Formula & Symmetry & System & Theory & Remark & Result \\
\hline
orthorhombic TiZrSr2O6 & Amm2 & - & DFT (PBE) & doubtful & hole mass (harmonic mean over directions) 1.430 m_e \\
orthorhombic Zn3CdS2Se2 & Cmm2 & +0.8% biaxial strain in the (100) plane & DFT (PBEsol) & - & hole mass (harmonic mean over directions) 0.269 m_e; energy relative to the unstrained cell 0.892 meV/atom; mean in-plane stress, positive in tension 0.943 GPa \\
trigonal ZnBeSeTe & P3m1 & -1.5% biaxial strain in the (0001) plane & GLLB-SC & - & hole mass (harmonic mean over directions) 0.316 m_e \\
cubic YCs3Br6 & Fm-3m & at 6 GPa & rSCAN & doubtful & hole mass (harmonic mean over directions) 0.892 m_e \\
monoclinic AlScYN3 & C2/m & +1.2% uniaxial strain along [001] & DFT (PBE) & - & hole mass (harmonic mean over directions) 0.431 m_e; energy relative to the unstrained cell 0.543 meV/atom; uniaxial stress, positive in tension 1.260 GPa \\
rhombohedral V3MnLi2O8 & R3m & -1% uniaxial strain along [0001] & DFT (PBE) & doubtful: the gap is so narrow that the bands may be inverted & hole mass (harmonic mean over directions) 2.103 m_e \\
tetragonal ordered Ge0.5Si2.5N4 & I-4 & -2% biaxial strain in the (110) plane & GLLB-SC & doubtful & hole mass (harmonic mean over directions) 1.438 m_e \\
cubic SiO2 & P2_13 & -1.2% uniaxial strain along [110] & DFT (PBEsol) & doubtful & hole mass (harmonic mean over directions) 2.574 m_e \\